Computed values

Q: What does r²SCAN give for the (130) surface of Zn3V2O8 in Cmce (ending in O (out of ZnO2) over O (out of VO), Zn, half a plane of O, V (out of VO), O, ZnO (out of ZnO2) and O)?
A: The surface energy per unit area is 0.6 J m⁻².